{"formula": "AuAl", "sg": "Pnma", "case": "Tl substituting for Al, 6.25% Tl", "xc": "r²SCAN", "cell length a [Å]": 6.414, "unit-cell parameter b [Å]": 3.458, "c-axis lattice parameter [Å]": 6.327, "average distance from the dopant site to its 8 nearest neighbors [Å]": 2.942, "change in cell volume per atom [%]": 1.641}
{"formula": "corundum-type In2S3", "case": "Se substituting for In (Se_In), Se doping level: 25%", "xc": "PBEsol", "cell length a [Å]": 6.526, "c-axis lattice parameter [Å]": 17.89, "average distance from the dopant site to its 6 nearest neighbors [Å]": 2.556, "change in cell volume per atom [%]": 0.164}
{"formula": "MoRu4Co3", "sg": "Cmm2", "xc": "r²SCAN", "cell length a [Å]": 5.329, "unit-cell parameter b [Å]": 8.310, "c-axis lattice parameter [Å]": 4.606}
{"formula": "V2CoPd", "sg": "P4/mmm", "xc": "r²SCAN", "cell length a [Å]": 2.612, "c-axis lattice parameter [Å]": 7.406}
{"formula": "Sr3Ca2Sb3", "sg": "P63/mcm", "xc": "r²SCAN", "cell length a [Å]": 9.426, "c-axis lattice parameter [Å]": 7.143}
{"formula": "Zr4AlN2", "sg": "Cmcm", "case": "P substituting for N (P_N), P doping level: 25%", "xc": "r²SCAN", "cell length a [Å]": 3.426, "unit-cell parameter b [Å]": 11.40, "c-axis lattice parameter [Å]": 12.14, "average distance from the dopant site to its 6 nearest neighbors [Å]": 2.556, "change in cell volume per atom [%]": 6.768}
{"formula": "NbMo5", "sg": "C2/m", "case": "Hf substituting for Nb (Hf_Nb), 1 out of 6", "xc": "r²SCAN", "cell length a [Å]": 9.518, "unit-cell parameter b [Å]": 4.502, "c-axis lattice parameter [Å]": 5.491, "average distance from the dopant site to its 8 nearest neighbors [Å]": 2.793, "change in cell volume per atom [%]": 0.408}
{"formula": "Ag3PO4", "sg": "P-1", "case": "As substituting for P, 1 in 4", "xc": "r²SCAN", "cell length a [Å]": 4.953, "unit-cell parameter b [Å]": 5.589, "c-axis lattice parameter [Å]": 9.405, "average distance from the dopant site to its 4 nearest neighbors [Å]": 1.700, "change in cell volume per atom [%]": 1.503}
{"formula": "ZrTi3V8", "sg": "P3m1", "case": "Ta substituting for Ti (Ta_Ti) (next to 1 Ti, 12 V and 3 Zr), 1 out of 9", "xc": "r²SCAN", "cell length a [Å]": 5.066, "c-axis lattice parameter [Å]": 8.187, "average distance from the dopant site to its 16 nearest neighbors [Å]": 2.987, "change in cell volume per atom [%]": 0.177}
{"formula": "Sr2TaNO3", "sg": "Cmcm", "case": "P substituting for N (P_N), P doping level: 25%", "xc": "HSE06", "cell length a [Å]": 12.24, "unit-cell parameter b [Å]": 6.050, "c-axis lattice parameter [Å]": 5.969, "average distance from the dopant site to its 2 nearest neighbors [Å]": 2.370, "change in cell volume per atom [%]": 7.160}
{"formula": "Sr2NiTaO6", "sg": "I4/m", "xc": "r²SCAN", "cell length a [Å]": 5.450, "c-axis lattice parameter [Å]": 8.076}
{"formula": "GaAl3N3P", "sg": "Amm2", "xc": "r²SCAN", "cell length a [Å]": 3.296, "unit-cell parameter b [Å]": 6.699, "c-axis lattice parameter [Å]": 9.245}
{"formula": "L10 CoPt", "case": "Ta substituting for Co (Ta_Co), 1 out of 16", "xc": "PBEsol", "cell length a [Å]": 2.667, "c-axis lattice parameter [Å]": 3.694, "average distance from the dopant site to its 12 nearest neighbors [Å]": 2.682, "change in cell volume per atom [%]": 1.439}
{"formula": "Ga7AlP8", "sg": "Cm", "xc": "r²SCAN", "cell length a [Å]": 12.97, "unit-cell parameter b [Å]": 3.845, "c-axis lattice parameter [Å]": 13.32}
{"formula": "Pt6PdSn", "sg": "P4/mmm", "xc": "r²SCAN", "cell length a [Å]": 3.989, "c-axis lattice parameter [Å]": 7.896}
{"formula": "AsTe2", "sg": "C2/m", "xc": "r²SCAN", "remark": "doubtful: the cell's symmetry or starting geometry may have kept it from a lower structure", "cell length a [Å]": 15.05, "unit-cell parameter b [Å]": 4.062, "c-axis lattice parameter [Å]": 6.199}
{"formula": "Sr3Ag2Fe2O5S2", "sg": "I4/mmm", "xc": "r²SCAN", "remark": "not the ground state", "cell length a [Å]": 3.957, "c-axis lattice parameter [Å]": 27.66}
{"formula": "W2MoGe3Si3", "sg": "Fmm2", "xc": "r²SCAN", "cell length a [Å]": 4.616, "unit-cell parameter b [Å]": 4.618, "c-axis lattice parameter [Å]": 24.02}
{"formula": "AlSeO4F", "sg": "P-1", "xc": "r²SCAN", "cell length a [Å]": 5.198, "unit-cell parameter b [Å]": 5.245, "c-axis lattice parameter [Å]": 6.934}
{"formula": "Sr2CuNi3Sb4", "sg": "C222", "case": "Pt substituting for Ni (Pt_Ni) (5-fold site), 1 out of 9", "xc": "PBEsol", "cell length a [Å]": 6.343, "unit-cell parameter b [Å]": 6.355, "c-axis lattice parameter [Å]": 10.26, "average distance from the dopant site to its 5 nearest neighbors [Å]": 2.681, "change in cell volume per atom [%]": 1.357}
{"formula": "LaGa6Al", "sg": "P4/mmm", "xc": "r²SCAN", "cell length a [Å]": 4.667, "c-axis lattice parameter [Å]": 7.331}
{"formula": "hexagonal close-packed Ru", "xc": "r²SCAN", "cell length a [Å]": 2.705, "c-axis lattice parameter [Å]": 4.257, "crystal density [g/cc]": 12.44, "average nearest-neighbor distance ⟨dNN⟩ [Å]": 2.640, "minimum interatomic distance [Å]": 2.640, "expt.": "a = 2.706, c = 4.281 Å (single crystal, 293 K, X-ray diffraction), density 12.3 g/cm³ (hexagonal, 298 K)"}
{"formula": "K3YCl6", "sg": "R-3", "case": "F substituting for Cl (F_Cl), 1 out of 18", "xc": "PBEsol", "cell length a [Å]": 7.671, "c-axis lattice parameter [Å]": 18.15, "d_avg (doped site to nearest atom) [Å]": 2.099, "change in cell volume per atom [%]": -3.427}
{"formula": "TiPt2Ga", "sg": "Pmmn", "case": "Al substituting for Ga, 1 in 8", "xc": "r²SCAN", "cell length a [Å]": 4.617, "unit-cell parameter b [Å]": 5.519, "c-axis lattice parameter [Å]": 4.713, "average distance from the dopant site to its 12 nearest neighbors [Å]": 2.764, "change in cell volume per atom [%]": -0.013}